Simulation summary

We ran B2GP-PLYP-D3(BJ)//ωB97X-D3(BJ) on the gas-phase ion-pair formation e⁻ + Cu(nacnac)(PF3) → Cu(nacnac)⁺ + PF3⁻ + e⁻ (nacnac: N,N'-dimethyl-2,4-pentanediiminato) (remark: not checked against measurements; spin-contaminated) and found that its thermochemical threshold Eth(0 K) is 8.65 eV.

When the gas-phase ion-pair formation e⁻ + SbH2(OtBu) → SbH2⁻ + OtBu⁺ (rearranged) + e⁻ is calculated with ωB97M-V//ωB97X-D3(BJ) (remark: not checked against measurements), the thermochemical threshold Eth(0 K) is 7.20 eV.

When the gas-phase dissociative ionization e⁻ + SnH3(OSiMe3) → SnH3⁺ + OSiMe3 + 2 e⁻ is calculated with CCSD(T)//ωB97X-D3(BJ) (remark: not checked against measurements), the thermochemical threshold Eth(0 K) is 11.80 eV.

We ran r²SCAN-D4//ωB97X-D3(BJ) on the gas-phase ion-pair formation e⁻ + Ti(NMe2)2(OH) → Ti(NMe2)(OH)⁻ + NMe2⁺ (rearranged) + e⁻ (remark: not checked against measurements) and found that its thermochemical threshold Eth(0 K) is 9.22 eV.

When the gas-phase dipolar dissociation e⁻ + W(CO)₄(thf) → W(CO)₄⁻ + THF⁺ + e⁻ (thf: tetrahydrofuran) is calculated with r²SCAN-D4//ωB97X-D3(BJ) (remark: not checked against measurements), the thermochemical threshold Eth(0 K) is 8.35 eV.

We ran CCSD(T)//ωB97X-D3(BJ) on the gas-phase dissociative electron attachment e⁻ + SiF(OMe)3 → SiF(OMe)2 + OCH3⁻ (remark: not checked against measurements) and found that its thermochemical threshold Eth(0 K) is 3.89 eV.

We ran ωB97M-V//ωB97X-D3(BJ) on the gas-phase dissociative electron attachment e⁻ + Mg(OH)(hfac) → Mg(OH)⁻ + hfac (hfac: hexafluoroacetylacetonato) (remark: not checked against measurements) and found that its thermochemical threshold Eth(0 K) is 4.22 eV.

When the gas-phase dissociative ionization e⁻ + ScCp2(SiH3) → ScCp2⁺ + SiH3 + 2 e⁻ is calculated with r²SCAN-D4//ωB97X-D3(BJ) (remark: not checked against measurements), the thermochemical threshold Eth(0 K) is 7.51 eV.

We ran ωB97M-V//ωB97X-D3(BJ) on the gas-phase dissociative ionization e⁻ + PH2(hmds) → PH(hmds)⁺ + H + 2 e⁻ (hmds: bis(trimethylsilyl)amido) (remark: not checked against measurements) and found that its thermochemical threshold Eth(0 K) is 9.54 eV.

We ran r²SCAN-D4//ωB97X-D3(BJ) on the gas-phase dissociative ionization e⁻ + MgCp(OtBu) → Mg(OtBu) + Cp⁺ + 2 e⁻ (remark: not checked against measurements) and found that its thermochemical threshold Eth(0 K) is 11.56 eV.

When the gas-phase dissociative electron attachment e⁻ + AsH(OiPr)2 → AsH(OiPr)⁻ + OiPr is calculated with B2GP-PLYP-D3(BJ)//ωB97X-D3(BJ) (remark: not checked against measurements), the thermochemical threshold Eth(0 K) is 2.24 eV.

When the gas-phase ion-pair formation e⁻ + SiEt3Cl → SiEt2Cl⁻ + C2H5⁺ + e⁻ is calculated with CCSD(T)//ωB97X-D3(BJ) (remark: not checked against measurements), the thermochemical threshold Eth(0 K) is 10.26 eV.

When the gas-phase dissociative ionization e⁻ + PMe2(NiPr2) → PMe(NiPr2)⁺ + CH3 + 2 e⁻ is calculated with PBE0-D3(BJ)//ωB97X-D3(BJ) (remark: not checked against measurements), the thermochemical threshold Eth(0 K) is 8.89 eV.

We ran PBE0-D3(BJ)//ωB97X-D3(BJ) on the gas-phase dissociative ionization e⁻ + Cu(acac)(NMe3) → Cu(acac) + NMe3⁺ + 2 e⁻ (acac: acetylacetonato) (remark: not checked against measurements) and found that its thermochemical threshold Eth(0 K) is 8.83 eV.

We ran PBE0-D3(BJ)//ωB97X-D3(BJ) on the gas-phase ion-pair formation e⁻ + Mo(CO)(PH3) → Mo(PH3)⁻ (as loosely held pieces) + CO⁺ + e⁻ (remark: not checked against measurements; a ground state's spin is unsure; the neutral has a lower form) and found that its thermochemical threshold Eth(0 K) is 15.17 eV.

When the gas-phase dissociative ionization e⁻ + MgCl(NEt2) → MgCl⁺ + NEt2 + 2 e⁻ is calculated with CCSD(T)//ωB97X-D3(BJ) (remark: not checked against measurements), the thermochemical threshold Eth(0 K) is 10.83 eV.